{"compound": "SSeW", "space_group": "No. 164", "system": "two-dimensional (2D) nanosheet, 3L", "method": "PBE0@PBE", "remark": "doubtful", "electron affinity [eV]": 3.02}
{"compound": "Ga3AlPAs3", "space_group": "Cm", "system": "(010) surface, 4.0 Å film", "method": "DFT (PBEsol)", "electron affinity [eV]": 3.77}
{"compound": "Cs2I6Pd", "space_group": "No. 139", "system": "(100) surface plane, 9.2 Å slab", "method": "DFT (PBE)", "electron affinity [eV]": 4.92}
{"compound": "α-quartz O2Si", "system": "(0001) surface plane, 5.5 Å slab", "method": "DFT (PBEsol)", "electron affinity [eV]": 4.77, "experiment": "O2Si (amorphous): electron affinity = 0.9 eV (298 K)"}
{"compound": "SSb4Se5", "system": "two-dimensional (2D) nanosheet", "method": "PBE0@PBE", "electron affinity [eV]": 4.50}
{"compound": "wurtzite AlP", "space_group": "No. 186", "system": "(10-10) surface plane, 16.7 Å slab", "method": "DFT (r2SCAN)", "electron affinity [eV]": 3.75}
{"compound": "GeO4Sn", "space_group": "No. 65", "system": "(010) surface plane, 6.6 Å slab", "method": "DFT (PBEsol)", "electron affinity [eV]": 6.38}
{"compound": "CdS2Zn", "space_group": "No. 156", "system": "(11-20) surface plane, 7.9 Å slab", "method": "WC", "electron affinity [eV]": 3.96}
{"compound": "Br6PbSn", "space_group": "No. 146", "system": "two-dimensional (2D) nanosheet, 2L", "method": "PBE+D3(BJ)", "remark": "doubtful", "electron affinity [eV]": 5.30}
{"compound": "MgSnSTe", "space_group": "R3m", "system": "(11-20) surface, 14.2 Å film", "method": "DFT (PBE)", "electron affinity [eV]": 3.51}
{"compound": "6H-SZn", "system": "(10-10) surface plane, 7.7 Å slab", "method": "DFT (LDA)", "electron affinity [eV]": 4.13, "experiment": "SZn (zincblende, F-43m): electron affinity = 3.9 eV"}
{"compound": "beta-N4Sn3", "system": "(0001) surface plane, 3.5 Å slab", "method": "HSEsol", "electron affinity [eV]": 4.77}